First-principles data

Within r²SCAN+rVV10, a gain peak (mostly the Si-H stretch of SiH bonded to three Si) in the infrared difference spectrum (after less before, reacting groups only, field normal to the surface, 20 cm-1 line width) of the step Cl* + H* → HCl(g) (at two top atoms that face each other across a trough (Ge-Cl and Ge-H)) on otherwise H-passivated (110) surface of Si (1.3 nm² cell) (remark: not checked against measurements; the product may have lower forms) is found to have a gain in integrated IR intensity per cell, taken as that of one line of matching height of 9.2 km/mol.
Within r²SCAN on r²SCAN+rVV10 geometries, a C atom (in C9H21O3Ti; bonded to 3 H and C; one of 6 alike) of the adsorbed product of the step Ti(OiPr)4 → Ti(OiPr)3* + OiPr* on clean anatase-TiO₂(101) slab (coverage 0.86 per nm²) (remark: the product may have lower forms) is found to have a Bader effective charge of carbon in the ground state of -0.02 e, a final-state Bader charge of C, including the core-hole charge of -1.13 e, an adsorbate's uptake of Bader electrons in response to core ionisation (overstates the charge transfer) of 0.18 and a full span of initial-state C 1s XPS shifts within the set of like atoms (highest − lowest) of 0.60 eV.
Within r²SCAN+rVV10, the band of the O-H stretch of hydrogen-bonded OH bonded to Si (one mode per cell) at the reacting site before the step O-HfCl3* + HCOOH → O-HfCl2(O2CH)* + HCl (earlier: HfCl4 binds at O-H and loses Cl as HCl) on SiO₂(101) (α-cristobalite, 4.9 single silanols/nm²) (1.6 nm² cell) (remark: such values missed their lab check in r2SCAN+rVV10; rough for a hydrogen-bonded group) is found to have an anharmonic frequency (Morse estimate) of 3417 cm⁻¹.
the reaction Ru(CH2CHCHCH2)(PhEt)* → Ru(CH2CHCHCH)(PhEt)* + H* on Ru(0001) precovered with 7.5 H per nm² (1.59 nm² cell, PhEt: ethylbenzene) was studied in optB88-vdW//rev-vdW-DF2 (remark: the same calculation in rev-vdW-DF2 missed its lab check on clean surfaces' barriers; a bond is so stretched that an adsorbate may be little more than its pieces; the barrier may be far too high, as the path may not begin at the reactant's lowest pose), where its barrier height from the adsorbed reactant to the transition state equals 0.84 eV.
Within r²SCAN on HSE06 geometries, a nitrogen–zinc defect pair (N_O–Zn_Ga) in beta-Ga₂O₃ (charge +2, spin 1, on the Ga site with 4 O at a mean 1.84 Å and the O site with 3 Ga at a mean 1.91 Å, about C1 symmetry, nucleus: O with 1 N at 1.27 Å and 1 Ga at 2.05 Å, 1.27 Å from the atom with the most spin) (remark: the ground state is unsure) is found to have a ¹⁷O quadrupolar coupling constant C_Q of -8.47 MHz and an atomic spin population (Voronoi partitioning) of 0.422 electrons.
Within PBEsol on HSE06 geometries, an aluminum–fluorine defect pair (Al_Hf–F_O) in o-HfO₂ (Pca2₁) (charge -1, spin 1/2, on the O site with 3 Hf at a mean 2.10 Å, about C1 symmetry, nucleus: Hf with 6 O at 2.05 to 2.38 Å and 1 F at 2.47 Å, with the most spin) (remark: hardly checked against measurements for such a metal; this charge is never the stable one; the electron may be partly the host's own; the orbital term is left out, and may be large; the isotropic part lacks core polarization) is found to have an isotropic component of the ¹⁷⁷Hf hyperfine tensor of 23.9 MHz and a ¹⁷⁷Hf anisotropic hyperfine parameter b (A∥ = a + 2b) of 6.62 MHz.
the reaction CH3CH(CH3)OH* → CH3CH(CH3)O* + H* on Ir(111) precovered with 1.9 (Cp) per nm² (1.61 nm² cell) was studied in harmonic transition-state theory on r²SCAN+rVV10//rev-vdW-DF2 (remark: the same calculation in rev-vdW-DF2 missed its lab check on clean surfaces' barriers; the layer has a lower arrangement that the search missed; any barrier to entering the layer is left out; may be too fast, as any rise to the separated fragments isn't counted), where its log10 of the unblocked reaction probability per gas-surface encounter at 300 °C (no blocking by the layer) equals -1.1.
Within r²SCAN with a full core hole, an O atom (neighbours In at 2.09 Å (which has 5 O), In at 2.14 Å (6 O), In at 2.18 Å (6 O), In at 2.31 Å (6 O)) in amorphous In-Ga-Zn-O (In:Ga:Zn = 3:1:1) (defect-free, quenched sample 7, 1 eV broadening, energy scale calibrated to ZnO's measured peak) (remark: such values missed their lab check; a learned potential made the glass) is found to have an E_onset (O K-edge, σ = 0.25 Mb) of 531.85 eV, an O K-edge XAS intensity-weighted average energy (IWAE, 528–548 eV) of 538.13 eV, a 1st peak energy in O K-XANES (of 2 peaks) of 534.0 eV and an energy of the 2nd of 2 peaks in the O K-edge XANES of 538.8 eV.